Simulation summary

ordered InP0.25As0.5Sb0.25 (R3m) by GGA-PBEsol → lowest q = 0 optical phonon frequency ν_opt (minus sign if imaginary) 29.44 cm^-1, Tr(κ_L)/3 at 300 K 10.06 W/(m K), lattice thermal conductivity perpendicular to the c axis at 300 K 11.14 W/(m K), isotopically pure lattice thermal conductivity κ_pure at 300 K, averaged over x, y and z 10.09 W/(m K)
AgHg2InTeSe3 (Cm) by r²SCAN → heat of formation -0.36 eV atom⁻¹
Mn2IrSn (F-43m) by r²SCAN (remark: not the ground state) → lowest q = 0 optical phonon frequency ν_opt (minus sign if imaginary) 123.1 cm^-1
Mg4CuAg2 (R-3m) by r²SCAN → phonon-limited basal-plane resistivity at 300 K 5.753 μΩ·cm, phonon-limited resistivity along the c axis at 300 K 9.731 μΩ·cm, electron-phonon coupling parameter 0.244, electronic MFP λ_e (T = 300 K) 20.93 nm
PtAu5 (Cmmm) by HSE (remark: without LO-TO splitting) → highest phonon wavenumber at q = 0 (without LO–TO splitting) 152 cm^-1
Cs2SrPb2Se4 (C2/m), ε_biax = -0.5% in the (001) plane by HSE → calculated min. direct gap 1.725 eV, strain-induced change in total energy 0.230 meV/atom, direction-averaged in-plane stress σ_ip (positive for tension) -0.200 GPa
CoPtB2 (Amm2), lattice fixed to that of CoNiB2 by MACE-MPA-0 (machine-learned potential) → lowest q = 0 optical phonon frequency ν_opt (minus sign if imaginary) 163.7 cm^-1
MgBi2Te4 (R-3m) by LDA → V/N 31.1 A^3/atom
VRuTaO6 (P4_2nm) by LC-ωPBE (remark: doubtful) → magnetization M 0.00 Bohr magnetons per atom
Cu2HgSiSeS2Te (Cm), uniaxially strained by -1% along [100] by HSE → calculated band gap 1.20 eV
full-Heusler ZrNi2Sn, lattice fixed to that of NbNi2Sn by r²SCAN → mean nearest-neighbour (NN) spacing 2.663 Å, ⟨d_NN⟩ (Zr site, 8-fold coordination) 2.663 Å
ordered PbHgS1.5Se0.5 (R-3m) by r²SCAN → ρ_calc 8.485 g/cm^3, mean nearest-neighbour (NN) spacing 2.868 Å, lattice parameter along the a axis 4.105 Å, lattice constant c 39.85 Å, ⟨d_NN⟩ (Hg site, 6-fold coordination) 2.809 Å